Simulation summary

At the r²SCAN level, ScAuSi (P63mc) shows an elastic constant (C11) of 225 GPa, an elastic constant (C12) of 117 GPa, an elastic constant (C13) of 68.3 GPa, an elastic constant (C33) of 174 GPa and an elastic constant (C44) of 73.1 GPa.
At the r²SCAN level, Hf5Co4Pd (P4/mmm) shows an elastic constant (C11) of 238 GPa, an elastic constant (C12) of 93.9 GPa, an elastic constant (C13) of 118 GPa, an elastic constant (C33) of 229 GPa, an elastic constant (C44) of 71.5 GPa and an elastic constant (C66) of 72.9 GPa.
According to r²SCAN, FeNi4 (Immm) has an elastic constant (C11) of 381 GPa, an elastic constant (C12) of 171 GPa, an elastic constant (C13) of 84.8 GPa, an elastic constant (C22) of 301 GPa, an elastic constant (C23) of 172 GPa and an elastic constant (C33) of 368 GPa.
According to r²SCAN, TaNbO4 (C2/m) has an elastic constant (C46) of -7.1 GPa.